Computed values

Within transition-state theory on ωB97M-V//r2SCAN+rVV10, tricarbonyl(trimethylenemethane)ruthenium adsorbed on a full inhibitor layer of acetic acid (bound by AcOH + OH* → C2H3O2* + H2O; 3.4 per nm²), less one molecule per cell, on amorphous SiO$_{2}$ with 4.1 OH/nm² (1.45 nm² supercell, gas pressure 10 Pa) (remark: not checked against measurements; one patch of a glass that a learned potential made; the slab has a lower form; with estimated vibrations) is found to have a log₁₀ of the equilibrium fractional surface coverage of the undissociated molecule at 250 °C, reactions excluded of -7.8.